Computed values

| formula | symmetry | case | method | result |
|---|---|---|---|---|
| ZrCuAl (11-20) surface | P-6m2, hexagonal | 6.3 Å thin film | r2SCAN | mean nearest-neighbor separation 2.567 angstrom; film thickness measured between the outermost atomic centers 4.438 angstrom; shortest nearest-neighbor distance 2.392 angstrom |
| SrNi2Sb2 | P4/nmm, tetragonal | - | PET-OMat-S (machine-learned potential) | c44 2.06 GPa; ν_H 0.426 |
| Zr2O | P-3m1, trigonal | neutral O self-interstitial (O_i), 27-atom supercell | r2SCAN-L | N(E) within ~0.4 eV of E_F 0.380 states/eV per atom |
| NaLiY2F8 | Cmcm, orthorhombic | substitutional O on the F site (O_F) (next to 1 Na and 2 Y), 1 of 16 replaced | HSE06 | lattice constant a 10.60 angstrom; cell length b 8.297 angstrom; length of lattice vector c 7.043 angstrom; ⟨d_NN⟩ (dopant site, 3-fold coordination) 2.255 angstrom; change in average atomic volume 1.015 % |